Computed values

Task: estimate the r2SCAN result for a Pt interstitial (Ptᵢ) in 4H-CSi.
Answer: distance from the Pt atom to its nearest neighbour, C (charge +2) 1.83 Å, distance from the Pt atom to its nearest neighbour, C (charge +1) 1.91 Å and distance from the Pt atom to its nearest neighbour, C (charge 0) 2.00 Å